r2SCAN+rVV10 run on clean Cu(111), surface Cu atom (bonded to H and 9 Cu, and to Si of the adsorbate; 0.1 Å above the adsorbate-free surface's top heavy atom; one of 2 alike) beside the adsorbed product of the step SiH4 → SiH3* + H*, coverage = 1.14/nm2 (remark: the product may have lower forms) finished: Cu-H bond distance = 1.75 Å, shortest Cu-Cu bond distance = 2.48 Å, max. Cu-Cu bond distance = 2.59 Å, surface–adsorbate Cu–Si bond length = 2.50 Å